Simulation summary

Compound & Space group & System & Functional & Theoretical band gap [eV] \\
\hline
HfSSe & P-3m1 & - & GW (G0W0 from PBE) & 1.28 \\
PtPdS4 & - & sheet, -1.5% biaxial strain in its plane & DFT (r2SCAN) & 1.43 \\